BaPdS$_{2}$ (barium palladium sulfide) (space group Cmcm), (1 3 0) facet, top layer S, then BaS, from the bulk band edges | r²SCAN+rVV10 | electron affinity 4.08 eV
Ruddlesden-Popper Sr$_{2}$IrO$_{4}$, dilute Sb solute | r²SCAN (remark: it replaces Ir; with a chemical potential of -0.06 eV for the replaced atom) | heat of solution from its element -2.63 eV